Computed values

HSE predicts that Sn on Se's site in Zn4SeS3 (P-43m) (an ordered alloy) has a PL band width W(300 K) for electron capture by the +1 state of 0.40 eV.
r2SCAN with a full core hole predicts that the mean spectrum of 8 random O atoms in gallium zinc oxide (amorphous, 1 Ga per 1 Zn) (defect-free quenched configuration #1, spectral broadening 1 eV, measured ZnO peak used as the energy calibration standard) (remark: not checked against measurements; a learned potential made the glass) has a X-ray absorption cross section at the single peak of the oxygen K edge of 1.11 Mb.
r2SCAN+rVV10 gives polar orthorhombic (Pca21) HfO<sub>2</sub> with Se on 3.12% of the anion sites (zero stress, Hf<sub>32</sub>O<sub>62</sub>Se<sub>2</sub> supercell, homogeneous polarization switching via the tetragonal phase) (remark: the tetragonal structure is distorted) a mean anion displacement between the two polarization states, relative to the cations of 0.669 angstrom and an effective charge of an anion over its travel of -1.94 e.
r2SCAN + T-matrix and Boltzmann transport gives a rhenium dopant on a carbon site (ReC) in 4H-SiC (4H phase, quasicubic C site, +1 charge state, spin moment 2 μ<sub>B</sub>, Re displaced from the lattice site, without scattering by free carriers, defect density 1e20 cm⁻³, direction-averaged) (remark: this method missed its lab check on dopants that give free carriers; the defect's scattering is probably a little low; leaves out scattering by the defect's spin or reorientation) a lattice thermal conductivity (LTC) at T = 200 K of 148 W/(m·K), a lattice thermal conductivity (LTC) at T = 400 K of 88.6 W/(m·K) and a lattice thermal conductivity (LTC) at T = 600 K of 67.5 W/(m·K).
r2SCAN molecular dynamics gives the Mo knock-on in MoS<sub>2</sub> (2H polytype, 6-fold S-coordinated, 150-atom supercell at 0 K, r2SCAN+rVV10 lattice constants, recoil along [0.69 0.31 -1 -0.51], 31° from the nearest bond direction, impact parameter 1.2 Å to the S atom 2.1 Å ahead) a maximum displacement of the primary knock-on atom after a recoil of 6.91 eV of 0.85 angstrom, a maximum displacement of the primary knock-on atom after a recoil of 11.9 eV of 1.79 angstrom, a maximum displacement of the primary knock-on atom after a recoil of 14.3 eV of 2.14 angstrom, a maximum displacement of the primary knock-on atom after a recoil of 17.2 eV of 2.71 angstrom, a maximum displacement of the primary knock-on atom after a recoil of 20.6 eV of 3.69 angstrom and a maximum displacement of the primary knock-on atom after a recoil of 22.6 eV of 4.16 angstrom.
r2SCAN on HSE06 geometries gives a gold dopant on an aluminum site (AuAl) in alpha-Al<sub>2</sub>O<sub>3</sub> (R-3c, rhombohedral) (charge +1, spin 1/2, about C1 symmetry, nucleus: O with 3 Al at 1.84 to 2.00 Å and 1 Au at 2.16 Å, 2.16 Å from the atom with the most spin) (remark: the sign means little, as η is near 1) a ¹⁷O quadrupolar coupling constant C<sub>Q</sub> of 2.86 MHz.
transition-state theory on RPBE with r2SCAN+rVV10's prefactor predicts that an indium adatom on copper (110) (remark: the same calculation in r2SCAN+rVV10 missed its lab check on barriers) has a jump rate per path along the easiest diffusion direction at 25 °C of 3.4e+09 s⁻¹, a jump rate per path along the easiest diffusion direction at 100 °C of 1.1e+10 s⁻¹ and a jump rate per path along the easiest diffusion direction at 250 °C of 4.6e+10 s⁻¹.
r²SCAN predicts that an added Cu atom in Ni3Si (Pm-3m) (having taken the site of one Ni, which it pushed off) has a net Bader charge of copper of 0.10 e, an atomic magnetic moment of copper of 0.01 μ_B, a defect relaxation volume of 20.0 Å3, a minimum Cu-Ni distance of 2.47 angstrom and a minimum Cu-Si distance of 2.57 angstrom.
DD-PBE0 on HSE06 geometries gives Si on Hf's site next to Si on Hf's site in HfO2 (Pca21) (charge +1, spin 1/2, about C1 symmetry, nucleus: Si with 4 O at 1.64 to 1.67 Å, part of the defect, 2.84 Å from the atom with the most spin) (remark: a lower, rearranged state exists; the electron may be partly the host's own; the isotropic part lacks core polarization) an isotropic part of the ²⁹Si hyperfine tensor of 3.25 MHz and an A<sub>dip</sub>(²⁹Si) (A∥ = A<sub>iso</sub> + 2A_dip) of -0.33 MHz.
RPBE on rescaled PBEsol geometries gives the (243) surface of Co (Fm-3m, cubic) (non-reconstructed, misoriented from the (111) plane) (remark: not checked against measurements) a work function of 4.36 eV. In experiments on Co (fcc, Fm-3m), the work function is 5 eV.
HSE06 ΔSCF on r2SCAN+rVV10 geometries gives a C atom (bonded to H and 2 C) of intact adsorbed pyrrole on pristine (101) facet of anatase TiO<sub>2</sub> (adsorbate coverage of 0.86 per nm²) (remark: not checked against measurements) a core-level C 1s binding-energy shift (relative to C bonded to H and 2 C in gaseous pyrrole) of -0.38 eV.
r2SCAN+rVV10 gives the removal of one surface atom as CH(g) on diamond(100)-(2×1), with one H on each dimer atom, after adsorbing 1.0 O per nm² (surface unit cell of 1.01 nm²) (remark: not checked against measurements; a rebuilt layer, which a real surface needn't reach; an upper bound) an E<sub>rem</sub>, lowest value among the sites found, any ligands sourced from the surface of 8.35 eV.
harmonic transition-state theory on r2SCAN+rVV10//rev-vdW-DF2 predicts that the loss of one O atom from adsorbed MoOCl<sub>3</sub> to the Mo(110) surface, leaving MoCl<sub>3</sub>* and O*, at a C<sub>2</sub>H<sub>5</sub> precoverage of 3.6 per nm² (1.12 nm² surface supercell) (remark: the same calculation in rev-vdW-DF2 missed its lab check on clean surfaces' barriers; the layer rearranges into a higher form than its reference, and a lower one may exist; only an estimate, as no saddle converged; may be too fast, as any rise to the separated fragments isn't counted) has a log10 of the probability of reaction per impinging gas molecule at 300 °C, provided the layer does not block it of 0.0.
r2SCAN+rVV10 predicts that vacancy-compensated Mg-doped Hf<sub>0.25</sub>Zr<sub>0.75</sub>O<sub>2</sub> (monoclinic, P21/c) with 3.12% Mg on cation sites and 1.56% vacancies on O sites (fully relaxed, single Zr<sub>24</sub>Hf<sub>7</sub>MgO<sub>63</sub> SQS) has a monoclinic angle β of 99.3 ° and a unit-cell volume per cation site of 34.84 Å3.
GGA-PBEsol gives S_Al substitutional defect at the coincidence-site interface of RuAl(110) and TiN(111) with N termination of TiN (areal solute density 1/1.64 nm⁻², commensurate 13:21 surface cells, θ = 11.3°, ε(TiN) = 1.7%, -1.2%) (remark: the same calculation in r2SCAN missed its lab check; an idealized interface, with no sites tried inside the TiN) a Rice-Wang change in work of separation per solute atom, solute on the TiN fracture surface (negative if embrittling) of 1.72 eV.
harmonic transition-state theory on RPBE//rev-vdW-DF2 predicts that the elementary step SiH<sub>4</sub>* → SiH<sub>3</sub>* + H* on the Si termination of NiSi<sub>2</sub>(111) at 13.0 nm⁻² Ni precoverage (1.15 nm² surface supercell) has a log₁₀ of the forward rate constant k<sub>f</sub> (s⁻¹) at 200 °C of 12.0, a log₁₀ of the forward rate constant k<sub>f</sub> (s⁻¹) at 300 °C of 12.2, a log₁₀ of the forward rate constant k<sub>f</sub> (s⁻¹) at 400 °C of 12.3, a log10 of the reverse rate coefficient in s⁻¹ per surface site at 300 °C, for unit coverages of the reacting species of 9.9 and a common logarithm of the reaction probability per molecule striking the surface from the gas at 300 °C of 0.0.